Calculated properties

GW (G0W0@HSE06) run on LiLa2CuO2S2 (space group P-4m2, no. 115), +1.6% (100) biaxial strain, out-of-plane dimension fixed finished: theoretical min. direct gap = 3.445 eV
r²SCAN run on ZnGa2SiN4 (space group Pmm2, no. 25) finished: theoretical min. direct gap = 1.549 eV